Relaxed structures from a DFT study of As on Ga's site near the interface of Al2O3 on As-terminated In0.5Ga0.5As(001)

They can include metastable forms and reference structures, such as a clean host or a free molecule. Learned potentials proposed many of the starting structures, and made any amorphous part.

A periodic cell (Al116As113Ga47H8In48O162), relaxed in HSE06:
494
Lattice="11.849 11.7451 0 -11.849 11.7451 0 -0.5169 -0.4714 31.2563" pbc="T T T"
As 4.098 4.725 0.153
As -10.884 12.481 0.239
As 0.909 12.494 0.233
As -3.888 13.811 0.244
As 7.948 13.818 0.232
As 4.161 16.472 0.199
As -3.713 19.608 0.2
As -3.721 7.729 0.28
As -1.206 4.823 0.396
H 5.209 5.74 0.356
As -1.192 16.625 0.367
H 5.265 17.502 0.387
As 0.647 6.501 0.486
As 0.688 18.275 0.479
As -8.371 9.361 0.634
As 3.45 9.375 0.635
As 9.654 9.763 0.622
As -2.252 9.693 0.659
In -6.05 8.714 1.547
In 5.783 8.746 1.546
In -0.061 14.542 1.547
In -0.032 2.756 1.561
Ga -9.15 11.489 1.623
Ga 2.643 11.494 1.617
In -6.146 14.742 1.621
In 5.731 14.691 1.665
Ga -2.881 17.791 1.735
Ga -3.357 11.754 1.754
Ga 8.548 11.769 1.752
Ga 2.611 5.727 1.883
Ga -2.84 5.919 1.876
In -0.157 8.608 1.884
Ga 2.634 17.474 1.891
In -0.134 20.374 1.88
As -4.494 16.31 2.887
As -7.678 13.076 3.022
As 4.125 13.063 3.01
As -4.465 4.397 3.121
As -1.759 13.134 3.14
As 10.103 13.144 3.12
As 4.165 7.215 3.161
As -4.597 10.157 3.219
As 7.265 10.178 3.195
As 4.193 18.941 3.181
As 1.435 4.11 3.291
As 1.377 10.141 3.305
As 1.428 15.858 3.281
As 1.418 21.882 3.305
As -1.696 7.275 3.519
As -1.721 19.032 3.466
In 5.74 5.731 4.605
In 5.666 11.66 4.633
Ga 8.7 14.57 4.6
Ga 2.793 8.642 4.676
In -6.179 11.642 4.665
In -0.266 11.602 4.708
In 11.606 11.617 4.666
Ga -8.97 14.469 4.683
Ga 2.857 14.465 4.682
As -3.26 14.559 4.651
In -0.148 17.381 4.72
In 5.716 17.459 4.689
Ga 2.8 20.367 4.694
In -0.114 5.63 4.771
Ga -3.19 8.731 4.785
Ga 8.666 8.748 4.761
As 4.143 10.144 6.137
As -10.407 13.027 6.127
As 1.443 13.01 6.133
As 7.325 13.09 6.086
As -7.606 15.943 6.137
As -4.553 18.946 6.138
As -1.807 4.227 6.17
As -4.56 7.202 6.173
As 1.475 7.151 6.174
As -7.72 10.134 6.155
As -1.792 10.14 6.238
As 10.054 10.181 6.2
As -4.504 12.92 6.247
As -1.77 15.948 6.201
As 4.178 15.946 6.168
As 1.43 18.893 6.162
In -0.156 2.762 7.595
Ga -3.164 5.735 7.627
Ga 2.839 5.671 7.601
In -0.157 8.613 7.628
In -6.132 8.674 7.65
In 5.733 8.678 7.627
Ga -9.084 11.569 7.646
Ga 2.784 11.562 7.647
Ga 8.679 11.645 7.616
In -0.137 14.461 7.632
In 5.769 14.504 7.649
Ga 2.783 17.425 7.614
Ga -3.188 17.48 7.62
In -0.182 20.388 7.609
Ga -3.155 11.518 7.746
In -6.069 14.476 7.66
As 1.433 4.24 9.067
As -4.519 4.268 9.11
As -1.789 7.181 9.11
As 4.155 7.166 9.071
As -10.446 10.099 9.109
As 1.418 10.096 9.114
As 7.336 10.156 9.085
As -7.698 13.031 9.12
As -1.769 13.043 9.107
As 4.158 13.039 9.114
As 10.077 13.071 9.073
As -4.515 16.002 9.111
As 1.413 15.982 9.092
As -1.799 18.934 9.087
As 4.129 18.903 9.076
As -4.528 10.076 9.176
Ga -3.118 2.801 10.539
In -0.201 5.673 10.545
Ga -3.116 14.539 10.55
In -0.224 17.43 10.548
Ga 2.784 2.783 10.556
In 5.71 5.717 10.58
Ga -3.147 8.638 10.629
Ga 2.784 8.595 10.56
Ga 8.695 8.691 10.569
In -6.095 11.585 10.621
In -0.177 11.577 10.576
In 5.764 11.589 10.605
In 11.655 11.594 10.552
Ga 2.789 14.529 10.563
In 5.699 17.459 10.58
Ga 2.768 20.343 10.561
As 1.374 7.139 12.015
As -4.555 7.17 12.05
As -7.671 10.032 12.012
As 4.191 10.038 12.005
As -10.468 13.101 12.005
As -4.481 13.119 12.034
As 1.391 13.1 12.014
As 7.37 13.123 12.027
As 1.362 18.886 12.016
As -4.545 18.95 12.017
As -1.756 4.192 12.06
As 4.135 4.231 12.069
As -1.762 10.139 12.07
As 10.079 10.153 12.052
As -1.763 15.942 12.064
As 4.132 15.975 12.078
Ga -9.058 11.572 13.329
Ga 2.802 11.57 13.33
Ga -3.187 5.671 13.437
Ga -3.191 17.44 13.422
Ga 2.682 5.653 13.509
In -0.174 8.629 13.515
Ga -3.085 11.703 13.507
Ga 8.762 11.709 13.503
Ga 2.674 17.398 13.51
In -0.186 20.384 13.505
In -0.162 2.768 13.614
In -6.101 8.62 13.607
In 5.756 8.624 13.601
In -0.162 14.516 13.613
In -6.052 14.565 13.558
In 5.8 14.562 13.559
As -10.43 10.225 14.832
As 1.428 10.224 14.833
As -7.704 12.983 14.806
As 4.149 12.983 14.81
As -1.87 7.126 14.878
As -4.447 10.247 14.905
As 7.404 10.25 14.904
As -1.873 18.879 14.876
As 4.015 7.114 14.951
As 4.008 18.856 14.955
As -4.539 4.385 15.075
As -4.54 16.143 15.062
As -1.712 1.323 15.159
As 1.389 4.225 15.154
As -1.713 13.07 15.157
As 1.387 15.971 15.157
Ga -3.065 8.759 16.319
Ga 8.784 8.764 16.321
Ga -9.005 8.851 16.301
Ga 2.849 8.85 16.302
In -6.223 11.531 16.381
In 5.628 11.531 16.383
Ga -9.063 14.255 16.432
Ga 2.785 14.254 16.434
Ga -3.143 2.913 16.485
In -0.321 5.776 16.489
Ga -3.145 14.666 16.476
In -0.324 17.524 16.485
In 5.519 5.708 16.579
In -11.933 11.497 16.624
In -0.081 11.498 16.62
In 5.517 17.451 16.582
As -5.277 7.965 17.516
As 0.738 7.971 17.509
As 6.575 7.966 17.515
As 0.735 19.718 17.509
H -3.42 12.065 17.742
H 8.428 12.055 17.748
As -9.721 12.3 17.792
As 2.128 12.299 17.794
As -4.529 13.1 17.769
As 7.321 13.093 17.774
As -7.274 15.248 17.772
As 4.574 15.246 17.775
As -1.207 9.455 17.922
As -7.165 9.586 17.874
As 4.687 9.585 17.877
As -1.209 21.2 17.928
As -1.86 4.506 18.254
As -1.86 16.253 18.251
H 1.052 7.673 18.96
H 1.05 19.416 18.959
Al 3.011 3.958 19.445
Al 3.01 15.704 19.447
O -2.241 11.515 19.745
O 9.605 11.513 19.744
O 1.411 4.668 19.755
O -4.967 5.907 19.833
O 1.411 16.415 19.757
O -4.967 17.651 19.831
Al -0.163 3.751 19.867
Al -4.931 7.852 19.91
Al 6.919 7.85 19.909
Al -0.163 15.499 19.868
O -0.002 1.965 19.965
Al -3.212 5.719 19.978
O -0.002 13.713 19.965
Al -3.213 17.463 19.975
Al -10.279 12.8 20.081
Al 1.568 12.8 20.082
O -4.903 9.625 20.188
O 6.945 9.622 20.189
Al -4.378 13.493 20.194
Al 7.469 13.489 20.196
O -7.319 12.108 20.314
O 4.528 12.109 20.31
O -3.074 7.494 20.401
O -3.073 19.237 20.398
Al -1.445 1.057 20.502
O -2.713 2.34 20.525
Al -3.513 10.681 20.515
Al 8.334 10.678 20.516
Al -1.444 12.805 20.505
O -2.713 14.088 20.525
O 3.825 5.173 20.56
Al -6.217 10.831 20.622
Al 5.628 10.828 20.615
O 3.826 16.919 20.561
Al 4.507 13.721 20.749
O -9.099 14.248 20.658
O 2.748 14.248 20.66
O -5.741 14.545 20.71
O 6.107 14.545 20.708
Al -7.341 13.721 20.753
Al -6.371 5.758 20.88
Al 5.478 5.757 20.878
Al 2.135 5.848 21.042
O -4.719 11.918 20.952
O 7.127 11.914 20.953
Al 2.137 17.593 21.047
O -6.393 7.523 21.091
O 5.455 7.522 21.089
O -10.721 11.629 21.283
O 1.122 11.63 21.282
O 2.635 7.528 21.402
O 2.639 19.273 21.407
O -0.697 3.869 21.593
O -3.101 4.966 21.606
O 0.396 6.391 21.597
O -0.695 15.616 21.594
O -3.101 16.71 21.602
O 0.4 18.135 21.605
Al -2.013 8.257 21.662
Al -2.009 19.999 21.659
O -0.313 8.892 21.845
O -0.308 20.635 21.846
O -2.715 9.887 21.878
O 9.137 9.883 21.876
Al -2.509 3.33 22.016
Al -7.704 8.33 22.009
Al 4.142 8.328 22.004
O -7.11 10.047 22.015
O 4.73 10.046 22.006
Al -2.508 15.076 22.018
O -1.347 0.746 22.28
O -1.351 12.499 22.283
O -5.604 5.132 22.405
Al 1.082 7.859 22.38
Al -11.206 10.403 22.366
Al 0.637 10.405 22.367
O -5.603 16.88 22.404
Al 1.085 19.602 22.387
O 1.997 4.771 22.498
O -7.426 14.409 22.493
O 4.423 14.405 22.492
Al -5.663 15.079 22.46
Al 6.184 15.077 22.459
O 2.001 16.513 22.499
Al 0.198 4.99 22.628
O -4.048 14.305 22.65
O 7.799 14.301 22.647
Al 0.203 16.732 22.633
Al 2.721 3.202 22.722
Al 2.721 14.942 22.722
Al -3.922 5.899 22.92
Al -3.921 17.643 22.917
O -2.581 7.178 22.985
O -9.919 9.404 23.025
O 1.924 9.405 23.024
O -2.581 18.92 22.981
Al -2.121 10.861 23.225
Al 9.735 10.86 23.219
Al -0.426 1.854 23.322
O 1.246 2.438 23.291
Al -0.429 13.604 23.328
O 1.246 14.181 23.295
Al -7.052 10.988 23.579
Al 4.788 10.985 23.571
O -1.74 3.003 23.67
O -7.745 7.731 23.714
O 4.101 7.732 23.71
O -1.739 14.758 23.674
O -0.447 10.734 23.821
O -5.953 12.502 23.755
O 5.893 12.493 23.755
O -0.442 22.475 23.819
O -3.379 11.781 24.023
O 8.466 11.77 24.009
Al -4.376 13.241 24.022
Al 7.472 13.232 24.015
O 1.237 7.302 24.076
O -8.306 12.269 24.112
O 3.537 12.266 24.11
O 1.241 19.051 24.086
O -4.766 7.048 24.235
O -4.763 18.789 24.244
O -0.404 5.177 24.312
O -5.728 14.909 24.311
O 6.121 14.9 24.31
O -0.393 16.922 24.318
O -3.529 4.859 24.383
O -5.72 10.017 24.371
O 6.12 10.002 24.355
Al -7.209 13.697 24.433
Al 4.638 13.691 24.431
O -3.528 16.606 24.38
O -2.811 9.448 24.517
O 9.04 9.438 24.518
O 3.226 3.302 24.602
Al -3.055 7.727 24.62
Al -9.267 8.577 24.553
Al 2.576 8.574 24.55
O 3.229 15.043 24.603
Al -3.043 19.462 24.621
Al -6.463 7.184 24.782
Al 5.386 7.191 24.779
O -8.083 9.977 24.844
O 3.758 9.977 24.84
Al -1.885 4.291 24.893
Al 7.7 10.447 24.937
Al -1.883 16.049 24.897
O -0.009 1.399 24.99
Al -4.143 10.46 24.959
O -0.013 13.149 24.996
Al -5.172 4.64 25.094
Al -5.172 16.398 25.091
Al 1.538 2.395 25.192
Al 1.54 14.138 25.194
O 5.102 5.486 25.252
Al 0.817 6.095 25.31
O 5.106 17.224 25.256
Al 0.821 17.844 25.322
Al -11.969 11.466 25.392
Al -0.129 11.471 25.395
Al -8.822 11.458 25.665
Al 3.02 11.454 25.664
Al 3.591 4.619 25.792
O -3.954 13.424 25.813
O 7.9 13.416 25.804
Al 3.592 16.357 25.799
O 2.471 5.907 25.93
O -10.485 10.749 25.934
O 1.354 10.75 25.936
O 2.479 17.652 25.938
O -2.25 18.72 25.939
O -2.289 6.997 25.958
Al -6.532 9.849 25.988
Al 5.311 9.852 25.977
O 0.989 3.686 26.223
O 1.001 15.43 26.227
O -6.522 8.09 26.31
O 5.319 8.097 26.309
O 2.222 8.442 26.305
O -9.383 13.055 26.271
O 2.465 13.051 26.274
O -6.907 13.735 26.257
O 4.942 13.722 26.255
O 2.236 20.188 26.309
O -1.986 3.456 26.444
O -1.987 15.209 26.445
O -1.519 11.809 26.483
O 10.338 11.804 26.478
Al -2.326 1.672 26.602
O -4.743 10.252 26.593
O 7.1 10.259 26.573
Al -2.327 13.427 26.606
Al 6.556 14.087 26.749
O 6.819 15.849 26.742
O -5.033 15.865 26.742
Al -5.295 14.103 26.758
O 0.293 6.718 26.89
O -7.43 11.119 26.868
O 4.412 11.111 26.868
O 0.309 18.463 26.911
Al -1.261 7.557 27.234
Al -1.258 19.31 27.237
O -0.708 9.258 27.26
Al 1.133 9.558 27.332
O -0.689 21.006 27.253
Al 1.148 21.305 27.335
O 3.502 3.865 27.437
O 3.512 15.599 27.443
Al 2.141 6.988 27.462
Al -8.351 13.792 27.525
Al 3.503 13.779 27.528
Al 2.157 18.738 27.465
Al 1.109 3.664 27.959
Al -6.636 7.62 28.045
Al 5.198 7.628 28.042
Al -1.224 10.833 27.983
Al 10.638 10.831 27.978
Al 1.118 15.403 27.964
O 3.83 6.537 28.236
Al 7.704 10.018 28.225
O 3.84 18.275 28.244
Al -2.156 3.71 28.301
Al -5.089 4.849 28.34
O 8.446 8.472 28.308
Al -4.164 10.029 28.258
Al -2.153 15.47 28.301
Al -5.092 16.616 28.338
O -2.473 1.937 28.368
O -5.257 6.582 28.427
O 6.59 6.606 28.419
O -3.461 8.476 28.401
O -11.376 11.131 28.377
O 0.463 11.127 28.378
O -2.475 13.695 28.372
O -4.951 13.79 28.424
O 6.9 13.767 28.412
O 1.853 2.137 28.604
O 1.777 8.454 28.646
Al -7.093 11.235 28.63
Al 4.754 11.214 28.632
O 1.857 13.874 28.611
O 1.795 20.201 28.649
O -0.493 4.106 28.67
O 1.674 5.308 28.675
O -2.803 11.128 28.705
O 9.053 11.121 28.692
O -0.485 15.855 28.656
O -3.384 16.681 28.743
O 1.696 17.029 28.698
O -3.384 4.915 28.753
O -1.51 6.763 28.821
O -7.132 9.162 28.772
O 4.698 9.166 28.778
O -1.496 18.509 28.823
O -7.395 13.096 28.888
O 4.459 13.079 28.89
Al 3.608 4.902 28.953
O -5.303 11.19 29.001
O 6.555 11.164 28.99
Al 3.617 16.637 28.962
Al -3.412 6.864 29.097
Al -3.395 18.629 29.07
O -8.859 11.047 29.178
O 2.977 11.048 29.179
Al 7.993 12.546 29.189
Al -3.854 12.564 29.197
O 5.428 15.84 29.204
O -6.425 15.86 29.2
Al -0.088 5.737 29.328
Al -10.285 12.209 29.343
Al 1.549 12.207 29.345
Al -0.076 17.48 29.326
Al -8.772 9.286 29.576
Al 3.053 9.287 29.577
Al -6.187 14.12 29.685
Al 5.672 14.099 29.683
H -2.362 9.441 30.484
H 9.573 9.551 30.464

A periodic cell (Al116As113Ga47H8In48O162, charge -1, net moment 1 μB), relaxed in HSE06:
494
Lattice="11.849 11.7451 0 -11.849 11.7451 0 -0.5169 -0.4714 31.2563" pbc="T T T"
As 3.852 4.575 -0.002
As 7.96 13.76 0.236
As 4.189 16.424 0.199
As -3.545 19.603 0.21
H 5.056 5.453 0.302
As -3.67 7.662 0.302
As -10.821 12.434 0.266
As 0.943 12.409 0.275
As -1.238 4.728 0.39
As -3.341 13.569 0.447
As -1.112 16.555 0.391
H 5.297 17.448 0.389
As 0.601 6.413 0.47
As 0.743 18.235 0.488
As 3.528 9.287 0.624
As -8.285 9.376 0.637
As 9.779 9.775 0.608
As -2.157 9.581 0.69
In -5.738 14.579 1.286
In 5.838 8.419 1.549
In -5.97 8.683 1.538
In -0.022 2.691 1.566
Ga 2.72 11.405 1.611
Ga -9.015 11.525 1.63
In -0.088 14.434 1.594
In 5.763 14.629 1.668
Ga 2.592 5.658 1.825
Ga 8.57 11.684 1.765
Ga -2.761 17.722 1.77
Ga -2.814 5.846 1.897
In -0.08 8.518 1.89
Ga -3.14 11.61 1.864
Ga 2.676 17.418 1.903
In -0.031 20.363 1.876
As -5.022 16.971 2.156
As -7.483 13.147 2.901
As 4.174 12.997 3.021
As -4.443 4.339 3.137
As 10.113 13.082 3.128
As 4.079 7.141 3.213
As 7.272 10.042 3.152
As 4.243 18.911 3.168
As 1.447 4.052 3.281
As -10.334 10.144 3.291
As -4.516 10.084 3.258
As 1.415 10.092 3.309
As 1.471 15.788 3.279
As -1.649 13.054 3.374
As -1.651 7.209 3.529
As -1.622 19.019 3.467
In -6.045 17.396 4.519
In 5.72 11.557 4.607
In -6.12 11.651 4.579
Ga -8.87 14.431 4.592
Ga 8.724 14.509 4.608
Ga 2.769 8.585 4.696
Ga 8.714 8.704 4.737
In 11.66 11.574 4.652
Ga 2.918 14.42 4.682
As -3.196 14.507 4.678
In -0.092 17.328 4.709
In 5.751 17.425 4.687
Ga 2.864 20.353 4.676
In -0.082 5.56 4.782
Ga -3.137 8.658 4.805
In -0.128 11.517 4.828
As -7.634 10.137 6.129
As 4.177 10.075 6.135
As -10.329 13.004 6.077
As 7.351 13.017 6.08
As -7.548 15.908 6.093
As -4.502 18.866 6.09
As -1.781 4.166 6.181
As -4.516 7.145 6.191
As 1.48 7.092 6.205
As 10.101 10.139 6.187
As -4.409 12.948 6.185
As 1.56 12.966 6.191
As -1.731 15.862 6.197
As 4.227 15.908 6.174
As 1.486 18.86 6.152
As -1.729 10.059 6.27
In -0.094 2.709 7.566
Ga 2.892 5.626 7.582
Ga -3.128 5.678 7.638
In 5.788 8.603 7.587
In -6.077 8.656 7.633
Ga -9.031 11.547 7.61
Ga 8.727 11.598 7.606
In -0.063 14.416 7.635
In 5.814 14.45 7.64
In -6.018 14.472 7.632
Ga -3.146 17.433 7.597
Ga 2.838 17.4 7.607
In -0.133 20.354 7.591
In -0.119 8.543 7.681
Ga -3.058 11.517 7.71
Ga 2.878 11.505 7.68
As -4.486 4.217 9.114
As 1.478 4.199 9.051
As -1.767 7.127 9.138
As 4.201 7.123 9.062
As -10.394 10.075 9.086
As -4.477 10.09 9.137
As 1.469 10.054 9.126
As 7.375 10.099 9.062
As -7.64 13.006 9.093
As -1.706 13.02 9.116
As 4.222 13.001 9.141
As 10.126 13.033 9.059
As -4.47 15.972 9.11
As 1.464 15.961 9.091
As -1.753 18.892 9.066
As 4.179 18.888 9.067
Ga -3.072 2.759 10.531
In -0.155 5.623 10.544
Ga -9.017 14.497 10.538
Ga -3.075 14.511 10.547
In -0.184 17.401 10.541
Ga 2.809 20.322 10.546
Ga -3.113 20.395 10.55
In -0.149 23.302 10.537
Ga -3.115 8.631 10.609
Ga 2.833 8.553 10.559
In -0.124 11.54 10.581
In 5.826 11.536 10.605
In -6.053 11.564 10.609
Ga 2.832 14.497 10.561
In -6.1 17.428 10.578
In 5.737 17.43 10.569
As 1.411 7.103 12.011
As -4.525 7.161 12.033
As -7.634 10.015 12.002
As 4.233 10.004 12.006
As 10.116 10.12 12.037
As -10.429 13.075 11.991
As -4.445 13.096 12.031
As 1.428 13.077 12.017
As 7.414 13.088 12.027
As -4.506 18.921 12.012
As 1.4 18.864 12.006
As -1.723 4.158 12.06
As 4.169 4.201 12.066
As -1.73 10.117 12.067
As -1.726 15.918 12.062
As 4.167 15.953 12.073
Ga 2.841 11.542 13.326
Ga -9.024 11.551 13.32
Ga -3.157 5.655 13.42
Ga -3.157 17.414 13.42
Ga 2.714 5.621 13.508
In -0.142 8.599 13.503
Ga -3.052 11.682 13.506
Ga 8.804 11.678 13.499
In 5.833 14.532 13.547
Ga 2.703 17.374 13.504
In -0.154 20.357 13.494
In -0.127 2.737 13.608
In -6.071 8.6 13.598
In 5.795 8.594 13.6
In -6.018 14.54 13.555
In -0.132 14.491 13.614
As -10.407 10.209 14.819
As 1.452 10.203 14.822
As -7.677 12.965 14.804
As 4.176 12.964 14.809
As -1.846 7.108 14.869
As 4.044 7.089 14.946
As -4.421 10.23 14.901
As 7.44 10.227 14.902
As 4.034 18.838 14.943
As -1.842 18.858 14.873
As -4.518 4.373 15.059
As -4.513 16.123 15.062
As -1.686 1.304 15.16
As 1.412 4.202 15.154
As -1.691 13.053 15.16
As 1.411 15.951 15.156
Ga -3.041 8.741 16.313
Ga -8.982 8.833 16.282
Ga 2.873 8.83 16.29
Ga -3.034 20.487 16.32
In -6.198 11.514 16.377
In 5.66 11.511 16.373
Ga -9.04 14.235 16.431
Ga 2.805 14.23 16.435
Ga -3.127 2.905 16.476
In -0.302 5.758 16.484
Ga -3.124 14.651 16.485
In -0.302 17.502 16.49
In 5.543 5.689 16.58
In -11.907 11.477 16.619
In -0.059 11.477 16.613
In 5.537 17.436 16.576
As -5.26 7.955 17.512
As 0.759 7.956 17.501
As 6.598 7.95 17.512
As 0.763 19.699 17.501
H -3.407 12.056 17.761
H 8.441 12.059 17.756
As -9.703 12.284 17.793
As 2.138 12.281 17.8
As -4.517 13.09 17.777
As 7.331 13.092 17.77
As -7.262 15.239 17.777
As 4.576 15.246 17.778
As -1.187 9.439 17.918
As -7.156 9.57 17.859
As 4.706 9.569 17.862
As -1.18 21.181 17.926
As -1.865 4.515 18.25
As -1.859 16.254 18.26
H 1.073 7.658 18.952
H 1.088 19.407 18.951
Al 3.011 3.959 19.439
Al 3.004 15.709 19.446
O 1.41 4.669 19.738
O 9.611 11.506 19.734
O -4.97 5.922 19.838
O -2.236 11.52 19.758
O 1.405 16.421 19.762
O -4.969 17.647 19.833
Al -0.165 3.754 19.853
Al 6.922 7.848 19.908
Al -4.938 7.867 19.912
Al -0.17 15.506 19.884
O -0.005 1.967 19.951
Al -3.215 5.739 19.981
O -0.012 13.722 19.963
Al -3.217 17.457 19.993
Al -10.28 12.803 20.073
Al 1.554 12.804 20.081
O -4.908 9.641 20.189
O 6.947 9.623 20.183
Al -4.382 13.5 20.204
Al 7.461 13.492 20.196
O -7.313 12.115 20.315
O 4.536 12.11 20.307
O -3.081 7.515 20.405
O -3.074 19.233 20.402
Al -1.449 1.058 20.491
O -2.72 2.341 20.516
Al -3.515 10.694 20.524
Al 8.338 10.676 20.51
Al -1.449 12.815 20.523
O -2.723 14.097 20.541
O 3.819 5.18 20.551
Al -6.211 10.846 20.649
Al 5.634 10.83 20.618
O -9.102 14.248 20.64
O 2.742 14.245 20.633
O 3.82 16.93 20.553
Al 4.495 13.722 20.747
O 6.097 14.543 20.705
O -5.742 14.551 20.717
Al -7.345 13.728 20.757
Al -6.379 5.772 20.88
Al 5.474 5.758 20.877
O 7.134 11.913 20.948
Al 2.129 5.857 21.027
O -4.717 11.929 20.97
Al 2.131 17.601 21.046
O -6.404 7.538 21.089
O 5.453 7.525 21.08
O -10.723 11.633 21.274
O 1.09 11.643 21.287
O 2.633 7.54 21.387
O 2.631 19.281 21.406
O -0.707 3.878 21.573
O -3.104 4.983 21.608
O 0.39 6.406 21.564
O -0.7 15.617 21.611
O -3.115 16.71 21.623
O 0.393 18.137 21.614
Al -2.031 8.282 21.674
Al -2.011 19.994 21.664
O -0.33 8.906 21.839
O -0.311 20.638 21.843
O -2.732 9.913 21.901
O 9.136 9.879 21.871
Al -2.52 3.339 22.003
Al -7.715 8.344 22.015
Al 4.142 8.33 21.998
O 4.725 10.048 22
O -7.109 10.06 22.031
Al -2.524 15.076 22.045
O -1.351 0.745 22.266
O -1.369 12.53 22.303
O -5.614 5.138 22.398
Al 1.074 7.876 22.353
Al -11.209 10.409 22.36
Al 0.604 10.422 22.381
O -5.619 16.888 22.405
Al 1.08 19.608 22.39
O 1.979 4.779 22.482
O -7.437 14.423 22.488
O 4.407 14.419 22.483
Al -5.673 15.087 22.469
Al 6.171 15.083 22.454
O 2.005 16.532 22.505
Al 0.179 5.012 22.601
O 7.79 14.309 22.637
Al 0.202 16.735 22.649
Al 2.715 3.219 22.731
O -4.06 14.311 22.683
Al 2.72 14.967 22.753
Al -3.935 5.912 22.926
Al -3.942 17.648 22.938
O -2.603 7.204 22.993
O -9.919 9.413 23.019
O 1.903 9.421 23.016
O -2.578 18.914 22.985
Al 9.731 10.857 23.215
Al -0.437 1.856 23.307
O 1.235 2.446 23.28
Al -2.163 10.891 23.26
Al -0.441 13.634 23.342
O 1.234 14.216 23.3
Al -7.059 11.002 23.601
Al 4.771 10.994 23.563
O -1.752 3.005 23.651
O -7.76 7.74 23.716
O 4.096 7.732 23.702
O 5.879 12.504 23.732
O -1.751 14.786 23.701
O -0.482 10.743 23.835
O -5.971 12.515 23.789
O -0.445 22.479 23.812
O 1.226 7.305 24.038
O 8.456 11.771 23.991
Al 7.461 13.234 24.004
O -3.391 11.839 24.085
O -8.317 12.285 24.117
O 3.525 12.277 24.108
Al -4.418 13.289 24.093
O 1.23 19.071 24.092
O -4.793 7.064 24.213
O 7.084 7.082 24.227
O -0.442 5.199 24.275
O 6.109 10.024 24.345
O -5.742 14.91 24.317
O 6.111 14.903 24.303
O -0.392 16.934 24.333
O -3.544 4.866 24.384
O -5.731 10.037 24.399
Al 4.633 13.693 24.437
O -3.557 16.618 24.412
Al 2.559 8.578 24.537
O 9.042 9.444 24.511
O -2.854 9.49 24.525
Al -7.223 13.712 24.468
O 3.214 3.325 24.596
Al -3.105 7.768 24.615
Al -9.276 8.592 24.558
O 3.228 15.051 24.61
Al -3.038 19.466 24.621
Al -6.48 7.186 24.782
Al 5.384 7.191 24.772
O 3.743 9.984 24.826
Al -1.898 4.284 24.88
O -8.098 9.99 24.851
Al 7.694 10.447 24.925
Al -1.895 16.08 24.926
O -0.031 1.404 24.975
Al -4.17 10.51 25.007
O -0.003 13.153 24.99
Al -5.182 4.633 25.102
Al -5.182 16.36 25.147
Al 1.502 2.418 25.174
Al 1.533 14.141 25.206
O 5.108 5.488 25.272
Al 0.795 6.102 25.269
O 5.1 17.225 25.261
Al 0.809 17.873 25.335
Al -11.977 11.471 25.386
Al -0.159 11.489 25.41
Al -8.841 11.476 25.663
Al 3.006 11.458 25.662
Al 3.566 4.648 25.789
O 7.889 13.407 25.795
Al 3.583 16.362 25.813
O 2.45 5.94 25.888
O -10.494 10.757 25.935
O 1.331 10.778 25.94
O -4.044 13.425 25.918
O 2.469 17.657 25.941
O -2.228 18.707 25.924
O -2.376 7.053 25.976
Al -6.554 9.856 26.014
Al 5.302 9.859 25.964
O 0.934 3.727 26.172
O -9.416 13.08 26.241
O 0.998 15.426 26.242
O -6.532 8.091 26.306
O 5.305 8.109 26.291
O 2.186 8.471 26.287
O 2.466 13.058 26.278
O 4.941 13.715 26.254
O -6.935 13.8 26.298
O 2.236 20.197 26.314
O -2.002 3.451 26.43
O 10.329 11.802 26.468
O -1.546 11.856 26.499
O -2.019 15.222 26.462
Al -2.335 1.669 26.595
O 7.1 10.242 26.559
O -4.782 10.276 26.632
Al -2.395 13.447 26.654
O 6.814 15.835 26.745
O 0.245 6.765 26.809
Al 6.552 14.073 26.757
O -5.041 15.86 26.801
O 4.404 11.114 26.858
O -7.45 11.152 26.863
Al -5.348 14.106 26.938
O 0.306 18.482 26.925
Al -1.285 7.588 27.201
O -0.75 9.296 27.247
O -0.682 21.013 27.246
Al 1.098 9.588 27.329
Al -1.284 19.327 27.256
Al 1.149 21.312 27.344
O 3.371 3.905 27.431
Al 2.088 7.016 27.434
O 3.519 15.592 27.447
Al -8.433 13.837 27.513
Al 3.501 13.772 27.54
Al 2.156 18.748 27.473
Al 1.094 3.719 27.915
Al -6.633 7.619 28.042
Al 5.168 7.651 28.027
Al 10.638 10.833 27.97
Al -1.268 10.862 27.997
Al 1.103 15.391 27.976
O 3.782 6.588 28.19
Al 7.725 9.994 28.202
O 3.839 18.271 28.247
O -3.317 20.207 28.238
Al -2.165 3.702 28.3
Al -5.087 4.836 28.344
Al -4.218 10.08 28.308
Al -2.184 15.501 28.328
O -2.481 1.928 28.359
O -5.263 6.568 28.42
O 6.581 6.672 28.423
O -11.382 11.139 28.378
O 0.424 11.152 28.382
O -2.556 13.742 28.4
O 6.895 13.749 28.418
Al -5.125 16.678 28.369
O -3.551 8.519 28.477
O 1.771 2.151 28.562
O -0.511 4.132 28.649
O 1.593 5.418 28.596
O 1.73 8.479 28.631
Al 4.744 11.187 28.628
Al -7.128 11.311 28.626
O 1.85 13.868 28.624
O -3.384 4.912 28.748
O -7.124 9.168 28.746
O 9.055 11.11 28.684
O -2.845 11.166 28.712
O -5.044 13.885 28.652
O -0.499 15.856 28.657
O 1.699 17.013 28.704
O 1.806 20.212 28.658
O -1.537 6.801 28.791
O 4.67 9.187 28.76
O -7.481 13.145 28.849
O -3.407 16.722 28.769
O -1.472 18.502 28.839
O 4.46 13.061 28.893
Al 3.533 4.983 28.951
O 6.561 11.131 28.969
O -5.353 11.265 29.034
Al 3.616 16.63 28.966
Al -3.436 6.881 29.091
O -6.54 15.993 29.137
Al -3.365 18.651 29.092
O 2.952 11.044 29.175
O -8.871 11.056 29.175
Al 7.98 12.518 29.186
O 5.434 15.824 29.206
Al -0.127 5.767 29.311
Al -10.302 12.23 29.343
Al -3.894 12.606 29.313
Al -0.062 17.472 29.336
Al 1.531 12.2 29.361
Al -8.748 9.296 29.573
Al 3.022 9.281 29.575
Al 5.67 14.082 29.693
Al -6.45 14.28 29.77
H -2.332 9.415 30.514
H -2.121 21.377 30.474
